Calculated properties

gas-phase dissociative ionization e⁻ + Mn(EtCp)2 → Mn(EtCp)⁺ + EtCp + 2 e⁻ / ωB97M-V//ωB97X-D3(BJ) (remark: not checked against measurements; a ground state's spin is unsure) / Eth (thermochemical, 0 K): 9.55 eV
cubic Cu (space group Fm-3m, #225), C-H interstitial pair, supercell of 108 sites, d(C–H) = 5.08 Å, no host neighbors in common, CN(C–Cu) = 6, CN(H–Cu) = 6 / r2SCAN / change in relaxation volume upon pair formation: 0.0 Å3 / max. displacement of a matrix atom: 0.12 Å / net Bader charge of carbon: -0.93 e / d_min(C-Cu): 1.91 Å / net Bader charge of hydrogen: -0.28 e / d_min(H-Cu): 1.81 Å
the gas-phase dissociative electron attachment e⁻ + MnMe(CO) → MnMe⁻ + CO / B2GP-PLYP-D3(BJ)//ωB97X-D3(BJ) (remark: not checked against measurements; spin-contaminated; a structure keeps a stray imaginary mode) / Eth (thermochemical, 0 K): -0.32 eV
t-phase HfO2 (P42/nmc) doped with 3.12% Ta (cation-site basis) and 1.56% N (anion-site basis), stress-free, Hf31TaO63N SQS supercell, one configuration / r2SCAN (remark: the same calculation in r2SCAN+rVV10 missed its lab check; the tetragonal cell is distorted, and is tetragonal only on average; the cell is held, and may deform if free; functionals disagree widely) / one third of the trace of the static dielectric tensor at fixed strain: 28.7 / smallest principal component of the clamped static dielectric tensor: 17.4 / ε2^S (static, ε1^S ≤ ε2^S ≤ ε3^S, principal values): 25.8 / ε_max^S (static, largest principal value): 42.8
hexagonal Re (space group P6_3/mmc, #194), slip by 1/3[1-100] on the (0001) plane, 3% out-of-plane tensile strain, with work against the resulting constant stress counted in the energy / RPBE on r2SCAN geometries (remark: not checked against measurements; the crystal is soft or unstable, so it depends on the cell's height) / unstable stacking-fault energy, relaxed only along the normal: 535 mJ/m² / generalised stacking fault energy at complete slip, with relaxation restricted to the normal direction: 172 mJ/m²
h-BN, carbon–carbon defect pair (C_B–C_N), at the measured lattice, charge +1, C2v symmetry, atom: the defect's C nearest to N, with 2 N and 1 C as neighbours / RPBE / Einstein frequency along the stiffest axis (all other atoms fixed): 1157 cm^-1
AbA/CaC/BcB/CbC-stacked 4-layer WS2, stacking listed bottom to top, anions in uppercase / LDA (remark: not checked against measurements) / mean on-site electrostatic potential of layer 2 with respect to that of layer 1 (layers labeled from the bottom): 91.1 mV / mean on-site electrostatic potential of layer 3 with respect to that of layer 2 (layers labeled from the bottom): 78.2 mV / mean on-site electrostatic potential of layer 4 with respect to that of layer 3 (layers labeled from the bottom): -12.2 mV
the gas-phase dissociation PH3⁺ → PH2⁺ + H / ωB97M-V//ωB97X-D3(BJ) (remark: not checked against measurements) / dissociation energy (T = 0 K): 3.34 eV
dried amorphous SiO2, with strained, exposed Si and 1.4 free OH per nm², C atom (in C6H10; bonded to 3 H and C; one of 2 alike) of reacted 3-hexyne (inserted into a surface Si-O bond), coverage 0.69 per nm² / HSE06 ΔSCF on r2SCAN+rVV10 geometries (remark: its lab check passed, but had no case like this; one small patch, and a learned potential made the glass; the surface is metastable, as it has a lower form; other products may be lower) / C 1s binding energy (referenced to the vacuum level of the adsorbate-free surface, calibrated to one measured line): 290.46 eV
gaseous CF3CF=CH2, name: 2,3,3,3-tetrafluoropropene / binary-encounter-Bethe (BEB) theory on Hartree-Fock orbitals with an ωB97M-V threshold (remark: not checked against measurements) / σ_ion (total, electron impact, 12 eV): 0.0832 Å² / σ_ion (total, electron impact, 15 eV): 0.367 Å² / σ_ion (total, electron impact, 20 eV): 1.10 Å² / σ_ion (total, electron impact, 30 eV): 3.62 Å² / σ_ion (total, electron impact, 50 eV): 6.69 Å² / σ_ion (total, electron impact, 70 eV): 8.01 Å²
amorphous In-Ga-Zn-O (In:Ga:Zn = 4:2:3), In atom (bonded to 6 O at 2.11 to 2.37 Å), no defects, quench #3 / LAK on r2SCAN geometries (remark: such values missed their lab check, which had only other elements; a learned potential made the glass) / ¹¹⁵In C_Q: -157 MHz
initially bare MgO(100), after adsorbing 8.5 HF per nm², removal of one surface atom as MgF2(g), 1.41 nm² cell / rev-vdW-DF2//r2SCAN+rVV10 (remark: not checked against measurements; a rebuilt layer, which a real surface needn't reach; an upper bound) / ΔE_rem (minimum over sites found, any ligands supplied by the surface): 4.98 eV